Computed values

According to r2SCAN+rVV10, SiMe2Cl2 adsorbed on a free monolayer of MoS2 (coverage 0.72 per nm², intact) has a shortest adsorbate-surface H(ads)···S(surf) contact (non-bonded) of 2.99 Å.